First-principles data

compound & symmetry & method & volume per atom [Å3/atom] \\
\hline
SrSnP & P$\bar{6}$m2, No. 187 & PET-OMat-S (machine-learned potential) & 28.7 \\